DFT results

## CsAgTeF6 (space group P1)
r2SCAN results
5p orbital population per Cs atom (occupied states): 6.0
Cs 5p-band center vs. VBM (occupied states): -5.93 eV
4d orbital population per Ag atom (occupied states): 9.9
Ag 4d-band center vs. VBM (occupied states): -1.09 eV
5s orbital population per Te atom (occupied states): 1.6
Te 5s-band center vs. VBM (occupied states): -8.68 eV

## NaRh₂GeAs (space group #107)
r2SCAN results
4d orbital population per Rh atom (occupied states): 8.3
centre of gravity of the occupied Rh 4d states with respect to the Fermi energy: -3.02 eV
4s orbital population per Ge atom (occupied states): 1.5
centre of gravity of the occupied Ge 4s states with respect to the Fermi energy: -8.98 eV
4p orbital population per Ge atom (occupied states): 2.7
centre of gravity of the occupied Ge 4p states with respect to the Fermi energy: -3.75 eV

## La8CoRhPt2 (space group P2/m)
r2SCAN results
5d orbital population per La atom (occupied states): 2.1
centre of gravity of the occupied La 5d states with respect to the Fermi energy: -1.75 eV
4f orbital population per La atom (occupied states): 0.2
centre of gravity of the occupied La 4f states with respect to the Fermi energy: -2.04 eV
3d orbital population per Co atom (occupied states): 7.9
centre of gravity of the occupied Co 3d states with respect to the Fermi energy: -1.78 eV

## Hf₂RhPd (space group #12)
r2SCAN results
5d orbital population per Hf atom (occupied states): 2.9
centre of gravity of the occupied Hf 5d states with respect to the Fermi energy: -2.64 eV
4d orbital population per Rh atom (occupied states): 8.3
centre of gravity of the occupied Rh 4d states with respect to the Fermi energy: -3.21 eV
4d orbital population per Pd atom (occupied states): 9.2
centre of gravity of the occupied Pd 4d states with respect to the Fermi energy: -3.95 eV